First-principles data

solid Sn(C17H31N2)Cl (C17H31N2 has SMILES CCCCC(=NC1CCCCC1)[N-]C1CCCCC1) (molecular crystal, space group Cmc21, 2 formula units per primitive cell) was studied in rev-vdW-DF2, where its mean Sn-Cl bond length equals 2.570 Å, its mean Sn-N bond length equals 2.241 Å, its intermolecular d_min(Cl···C) equals 3.42 Å, its closest intermolecular H···H contact equals 2.27 Å, its intermolecular d_min(C···H) equals 2.84 Å and its intermolecular d_min(Sn···Cl) equals 3.22 Å.